DFT results

ZrHfO<sub>4</sub> [Pc, no. 7], Sc dopant on a Hf site adjacent to a Ti dopant on a Hf site, polar orthorhombic phase, Hf and Zr in alternate (001) planes, charge -1, atom: Sc with 7 O at 2.05 to 2.34 Å, part of the defect | HSE06 ΔSCF on r2SCAN geometries (remark: such values missed their lab check, which had only other elements) | Sc 2p core-level binding energy shift relative to substitutional Sc on the Hf site in charge state -1: 0.09 eV